* Mo(C6H6)2 on an a-Al2O3 surface with an OH density of 7.2 nm⁻², molecular adsorption, coverage 0.90 nm⁻²: r2SCAN+rVV10 (remark: one small patch, and a learned potential made the glass; the surface is metastable, as it has a lower form) net Bader charge on the adsorbate 0.03 e, vacuum level shift on adsorption -0.21 eV
* F occupying the oxygen site in a-InGaZnO4 cooled from the melt at 270 K/ps, host O site with Ga/Zn/Zn/In neighbours originally at 1.84/1.98/2.15/2.20 Å, EF at CB minimum, w.r.t. ½F2 and ½O2: r²SCAN (remark: a learned potential made the glass; not checked against measurements; one site in one model) formation energy (charge +1) -0.61 eV, formation energy (charge -1) 0.62 eV
* a-Ga-Zn-O (cation ratio Ga:Zn = 1:2), Zn atom (bonded to 4 O; 3.44 Å from the defect) at interstitial H (charge +1; as a hydroxyl; nearest metals Zn at 2.5 Å, Zn at 2.7 Å, Zn at 2.8 Å, Ga at 2.8 Å and Ga at 3.1 Å): r²SCAN (remark: not checked against measurements; a learned potential made the glass; includes a lasting rearrangement of the glass; without the cell's charged background, about 0.2 eV higher per unit of positive charge; with the core hole its sign may differ) initial-state Zn 1s binding-energy shift (relative to its element's mean in the defect-free film) 0.39 eV, initial-state Zn 1s binding-energy shift (relative to the same atom without the defect) 0.06 eV
* bare anatase TiO2(101), O atom (bonded to Mo) of intact adsorbed MoO2Cl2, coverage 0.86 per nm²: HSE06 ΔSCF on r2SCAN+rVV10 geometries (remark: not checked against measurements; partly dissociated, with a bond stretched by over 18%) core-level O 1s binding-energy shift (relative to O bonded to Mo in gaseous MoO2Cl2) -1.61 eV